{"formula": "reaction between adsorbed Al(N(CH3)2)2 and adsorbed RuCl2(CO)3 yielding Al(N(CH3)2)2Cl and RuCl(CO)3 adsorbates on aluminum-terminated RuAl(100)", "xc": "RPBE//rev-vdW-DF2", "remark": "close to its periodic image, so may depend on the cell's size; a lower path, on which other bonds change too, may exist; a lower minimum lies just before the saddle", "activation energy relative to the separately adsorbed reactants [eV]": 0.46}
{"formula": "NiAl", "sg": "Pm-3m", "case": "Ru on Al's site", "xc": "r2SCAN", "point-defect relaxation volume from a 216-site supercell calculation [Å³]": 1.6, "separation between the defect atom and its nearest Ni neighbour [Å]": 2.56, "Bader charge on the Ru point-defect atom [e]": -0.85}
{"formula": "Al3Sc", "sg": "Pm-3m", "case": "Ga on Sc's site at the antiphase boundary on (111), with a shift of 1/2[1-10]", "xc": "PBEsol on rescaled r2SCAN geometries (VASP)", "remark": "not checked against measurements; the reference site may not be converged", "segregation energy at the site closest to the fault plane (negative = bound) [eV]": -0.707}
{"formula": "Si-doped monoclinic HfO2 (P21/c) with 9.38% of cation sites substituted", "case": "zero pressure, one Hf29Si3O64 SQS", "xc": "LDA", "remark": "not checked against measurements", "ε∞ (mean)": 4.86}
{"formula": "isolated neutral F–Ni diatomic system", "case": "ΔE = E_pair − ΣE_atom, lowest electronic state identified", "xc": "scalar-relativistic CCSD(T)", "remark": "not checked against measurements", "E_int at R = 0.9 Å [eV]": 51.02, "E_int at R = 1 Å [eV]": 28.56, "E_int at R = 1.1 Å [eV]": 14.53, "E_int at R = 1.2 Å [eV]": 6.004, "E_int at R = 1.3 Å [eV]": 0.975, "E_int at R = 1.4 Å [eV]": -1.873}
{"formula": "clean NiSi(010) (Pnma setting, b the shortest axis)", "case": "Cl atom (bonded to Al, and to Ni of the surface) of intact adsorbed AlCl3, coverage 0.89 × 10¹⁴ cm⁻²", "xc": "r2SCAN on r2SCAN+rVV10 geometries", "remark": "the thin slab distorts; the surface is metastable, as it has a lower form", "Bader atomic charge q(Cl) in the electronic ground state [e]": -0.74, "final-state partial charge on Cl from Bader analysis, including the charge of the core hole [e]": -0.09, "increase in the adsorbate's Bader electron population with the core hole (an overestimate of the charge transfer)": 0.49}
{"formula": "N-doped amorphous In-Zn-O (one N_O, In:Zn = 5:1)", "case": "relative to half a molecule each of N2 and O2, electron chemical potential at the CBM, O site originally bonded to In at 2.09, 2.14 and 2.19 Å", "xc": "HISS", "remark": "a learned potential made the glass; not checked against measurements, and a related check on crystals missed; one site in one model", "defect formation energy, q = +1 [eV]": 4.90, "defect formation energy, q = -1 [eV]": 4.71}
{"formula": "Sc-doped antipolar orthorhombic Pbca Hf0.5Zr0.5O2 with 6.25% Sc on the cation sites and 1.56% charge-compensating O vacancies on the O sites", "case": "εxx = εyy = 0% referred to the polar phase's (001) plane, this phase's own lowest-energy orientation, one SQS realization, Hf15Zr15Sc2O63", "xc": "r2SCAN+rVV10", "remark": "not checked against measurements", "energy difference from the polar Pca2_1 film, E − E_film(Pca2_1) [meV per formula unit]": -12.2}
{"formula": "reaction Ru(dmpd)2* → Ru(CH3C(CH2)CHC(CH2)CH2)(dmpd)* + H* on Ru(10-15)", "case": "dmpd: 2,4-dimethylpentadienyl", "xc": "harmonic transition-state theory on r2SCAN+rVV10//rev-vdW-DF2", "remark": "the same calculation in rev-vdW-DF2 missed its lab check on barriers", "decadic logarithm of the forward rate coefficient in s⁻¹ at 200 °C": 6.3, "decadic logarithm of the forward rate coefficient in s⁻¹ at 300 °C": 7.4, "decadic logarithm of the forward rate coefficient in s⁻¹ at 400 °C": 8.2, "log10 of the reverse reaction rate per site in s⁻¹ at unit coverages and 300 °C": -8.2, "log10 of the reactive sticking probability at 300 °C": 0.0}
{"formula": "reduced-density amorphous InGaZnO4 (ρ = 5.24 g cm⁻³)", "case": "O atom (neighbours Ga at 1.90 Å (which has 4 O), Zn at 1.96 Å (4 O), Zn at 2.08 Å (3 O), In at 2.23 Å (5 O); 2.67 Å from the defect) at interstitial H (charge -1; as H on metal; nearest metals Zn at 1.6 Å, Zn at 1.7 Å, Ga at 3.0 Å, In at 3.1 Å and Zn at 3.1 Å)", "xc": "r2SCAN", "remark": "such values missed their lab check; a learned potential made the glass; usually not the lowest form at this charge; includes a lasting rearrangement of the glass", "¹⁷O quadrupolar coupling constant C_Q [MHz]": 2.37, "asymmetry ηQ of the quadrupole coupling tensor": 0.68}
{"formula": "HfZrO4", "sg": "Pc", "case": "Ga on Hf's site, polar orthorhombic phase, Hf and Zr in alternate (001) planes, charge +1, spin 1, about C1 symmetry, nucleus: O with 1 Hf at 2.02 Å, 1 Zr at 2.12 Å and 1 O at 2.26 Å, 2.86 Å from the atom with the most spin", "xc": "r2SCAN on HSE06 geometries", "remark": "a lower, rearranged state exists; in a test radical the isotropic part was over 25% off the all-electron value", "isotropic ¹⁷O hyperfine constant A_iso [MHz]": -36.6, "anisotropic ¹⁷O hyperfine coupling constant b (A∥ = a + 2b) [MHz]": -44.1}
{"formula": "Al(N(CH3)2)3* + Ti(CH3)Cl3* → Al(N(CH3)2)3Cl* + Ti(CH3)Cl2* on the Al-terminated γ-TiAl(110) surface", "xc": "optB88-vdW//rev-vdW-DF2", "remark": "this method puts whole depositions too far uphill", "reaction energy E_rxn, non-interacting separate adsorbates [eV]": 0.28}